DFT results

Task: estimate the HSE06 result for RbSbOF4 (P21/m).
Answer: calculated least direct gap 5.71 eV and calculated band gap with spin-orbit coupling 5.69 eV

Task: estimate the HSEsol result for Ga2ZrSe4 (P3m1).
Answer: calculated least direct gap 1.61 eV, calculated band gap with spin-orbit coupling 0.74 eV, density 5.08 g/cm³ and energy above competing phases 3 meV/atom

Task: estimate the HSE06+D3 result for uranium oxytetrafluoride (Cmc21, #36).
Answer: calculated least direct gap 4.40 eV, calculated band gap with spin-orbit coupling 3.91 eV, density 5.37 g/cm³ and energy above competing phases 132 meV/atom

Task: estimate the HSE06 result for chalcopyrite BeGeP2.
Answer: calculated least direct gap 1.90 eV and calculated band gap with spin-orbit coupling 1.57 eV